First-principles data

HfPd₅Al₄ (P4/mmm); LDA; average DOS within approximately ±0.2 eV of the Fermi level: 0.506 states/eV per atom
ZrCuAl (Imma); WC; average DOS within approximately ±0.2 eV of the Fermi level: 1.148 states/eV per atom
HfPd (P4/nmm); HSE06; average DOS within approximately ±0.2 eV of the Fermi level: 0.517 states/eV per atom; mean Fermi speed: 3.158 10⁵ m/s; G_Hill: 61.18 GPa; aggregate Young's modulus Y (VRH): 160.6 GPa; elastic stiffness c11: 191.2 GPa; elastic stiffness c12: 125.9 GPa
In4GaP5 (R-3m); r2SCAN (remark: doubtful); average DOS within approximately ±0.2 eV of the Fermi level: 0.431 states/eV per atom